First-principles data

Calculations on Zr3C2 [P-3m1] (-0.75% biaxial strain in the (11-20) plane) with DFT-r2SCAN yield a lattice parameter along the a axis of 3.333 Å, a unit cell dimension c of 8.040 Å, a ρ of 6.355 g/cm3, an average nearest-neighbor distance of 2.275 Å, a minimum distance from C to its nearest neighbors of 2.249 Å and a first-shell C bond distance (max.) of 2.390 Å. Calculations on ordered Sc₀.₅In₀.₅N [Pmn2₁] with DFT (LDA) yield a hole effective mass mh* harmonically averaged over directions of 1.099 m_e. With PET-MAD-S 1.6+D3(BJ) (machine-learned potential), we obtain for calcium astatide [P3̄m1] a cell volume per atom of 41.9 Å^3/atom. With DFT-r2SCAN, we obtain for Cd₂Zr₃O₈ (cadmium zirconium oxide) [C2/m] (-2.4% uniaxial deformation along [001], cell otherwise fixed) a calculated minimum direct energy gap of 4.091 eV. Calculations on ZrPtIn5 [P4/mmm] with DFT-PBEsol yield a cell volume per atom of 21.7 Å^3/atom. Calculations on MgRh₂AgB (magnesium rhodium silver boride) [P4/mmm] with AM05 yield a heat of formation of -0.23 eV per atom. With DFT-PBEsol, we obtain for ordered Sr₀.₂Ca₀.₈O [C2/m] (+0.8% (001) biaxial strain) (remark: without LO-TO splitting) a maximum zone-center phonon frequency (no LO-TO splitting) of 464 cm^-1. With r2SCAN+SOC, we obtain for LaYPt₂ intermetallic [Amm2] (+0.8% (001) biaxial strain) a cell volume per atom of 23.8 Å^3/atom. Calculations on Pb₃SnSe₄ (lead tin selenide) [Cmmm] (lattice fixed to that of Ca₃SnSe₄) with DFT-r2SCAN yield an average nearest-neighbor distance of 2.974 Å and an avg. NN distance at the Pb site (6 neighbors) of 3.004 Å. Calculations on RbLi2Bi [R-3m] with DFT-r2SCAN yield a hole effective mass mh* harmonically averaged over directions of 0.240 m_e. With DFT-PBEsol, we obtain for Ca₂LaYZn₂ intermetallic [Pm] (remark: doubtful: it relaxed to a cell whose proportions differ from the given one's by over 8%) a mean density of states in a window of roughly ±0.4 eV centred on EF of 0.992 states/eV per atom, a maximum zone-centre phonon frequency ω_max of the modelled cell of 194.2 cm^-1 and a CaLaZn–CaYZn mixing energy (I4mm endmembers as reference) of 11.50 meV/atom. With mBEEF, we obtain for W₂Ru₂CN [Imm2] (lattice fixed to that of Ti₂Ru₂CN) a mean density of states in a window of roughly ±0.2 eV centred on EF of 0.612 states/eV per atom. Calculations on cadmium diarsenide [I4₁22] (under biaxial strain of -4.5% in the (110) plane, other dimensions fixed) with PET-OMat-S (machine-learned potential) (remark: without LO-TO splitting) yield a maximum zone-center phonon frequency (no LO-TO splitting) of 256 cm^-1. With DFT-r2SCAN, we obtain for AgY₂ intermetallic [P4/mmm] a ρ of 5.838 g/cm3, an average nearest-neighbor distance of 3.215 Å, a lattice parameter along the a axis of 3.617 Å, a unit cell dimension c of 12.42 Å and an avg. NN distance at the Ag site (13 neighbors) of 3.323 Å. Calculations on spinel magnesium indium selenide with evGW0@r2SCAN yield a calculated bandgap energy of 2.02 eV. With TM, we obtain for NaLiAl₂O₄ (sodium lithium aluminum oxide) [R3̄m] (SL with (m, n) = (1, 1)) (remark: doubtful: it includes the strain energy of another functional's geometry) a heat of formation of -2.74 eV per atom. Calculations on Be2CdHgSe4 [I-4] with DFT-HSE06 yield a calculated minimum direct energy gap of 2.230 eV. With r2SCAN+D3(BJ), we obtain for HgZn₂Se₃ (mercury zinc selenide) [C2] (remark: doubtful: it includes the strain energy of another functional's geometry) a heat of formation of -0.53 eV per atom. With PBE0, we obtain for Na₂Ni₃Se₄ (sodium nickel selenide) [Fmmm] a calculated bandgap energy of 1.77 eV. Calculations on YRuAl intermetallic [P6̄m2] with HSE12s+SOC yield a mean density of states in a window of roughly ±0.2 eV centred on EF of 0.523 states/eV per atom and a Fermi velocity averaged over the Fermi surface of 5.774 10⁵ m/s. With DFT-HSE06, we obtain for LaOsSi₃ (lanthanum osmium silicide) [I4mm] (remark: without LO-TO splitting) a maximum zone-center phonon frequency (no LO-TO splitting) of 405 cm^-1. Calculations on orthorhombic zinc germanium nitride (+1.5% (001) biaxial strain) with DFT-r2SCAN yield a calculated minimum direct energy gap of 2.198 eV. Experimentally, ZnGeN2 (Pna21) has a band gap of 3.4 eV (vapor-liquid-solid grown, photoluminescence). With PET-OMat-S (machine-learned potential), we obtain for Pd₂InGaSn₂ intermetallic [P4̄m2] a maximum zone-centre phonon frequency ω_max of the modelled cell of 176.3 cm^-1 and a PdInSn–PdGaSn mixing energy (F4̄3m endmembers as reference) of 3.926 meV/atom. Calculations on ScRhCuSi [F-43m] with OFR2 yield a mean density of states in a window of roughly ±0.2 eV centred on EF of 0.512 states/eV per atom and a Fermi velocity averaged over the Fermi surface of 4.439 10⁵ m/s.